crystal & space group & case & method & remark & result \\
\hline
ordered W$_{0.5}$Mo$_{0.5}$O$_3$ & P4cc, tetragonal & - & DFT (LDA) & - & formation energy -2.5 eV per atom \\
TaW3C2N2 & Pmm2 & - & DFT (PBEsol) & - & average DOS within approximately ±0.2 eV of the Fermi level 0.212 states/eV per atom \\
Cd5SeTe4 & R3m & - & DFT (PBEsol) & - & harmonic mean of the directional hole effective masses 0.123 m₀ \\
GeBiGaSe$_4$ & I-4m2, tetragonal & on the lattice of GeBiSbSe4 & DFT (PBE) & doubtful: the gap is so narrow that the bands may be crossed or inverted & calculated direct gap E$_g$,dir 0.419 eV \\
TiWO$_5$ & Pmma, orthorhombic & - & DFT (PBE) & - & density ρ 6.094 g/cm3; average nearest-neighbor distance 1.870 Å; a 7.467 Å; b 3.774 Å; unit-cell parameter c 6.028 Å; mean distance d$_{avg}$ of the 5 nearest atoms from the Ti site 1.967 Å \\
Fe$_2$Mo & P6$_3$/mmc, hexagonal & -1% uniaxial strain along [11-20] & EAM (force field) & - & mean atomic volume 13 Å³ per atom \\
PtO$_2$ & - & nanosheet, +0.8% biaxial strain in its plane & PW91 & without LO-TO splitting & highest optical phonon frequency at Γ 559 cm⁻¹ \\
Al2GaInO6 & R3 & (0001)-plane biaxial strain: +0.5% & DFT (PBE) & - & out-of-plane strain normal to (0001) -0.312 % \\
BaSrZr2O6 & P4/mmm & -0.8% biaxial strain in the (110) plane & DFT (PBE) & - & CBM effective mass 0.50 m₀ \\
SnHfS$_4$ & - & nanosheet & HSE06@PBE & - & calculated band-gap energy 1.2 eV \\
ordered In$_{0.6}$Ga$_{0.4}$As & I-4m2, tetragonal & -1.5% biaxial strain in the (100) plane & GFN1-xTB (tight binding) & - & mean atomic volume 25 Å³ per atom \\
LiSmCrO$_4$ & C2, monoclinic & - & PBE+U & - & mean atomic volume 12 Å³ per atom \\